According to LDA, the (110) surface of KNaH2 (space group P4/mmm) (15.4 Å film) has an ionization energy of 3.81 eV.